First-principles data

compound, space group, case, theory, magnetization M [μ_B/atom]
Mn3AgN, P-4m2, (001)-plane biaxial strain: -1%, GGA-PBE, 0.00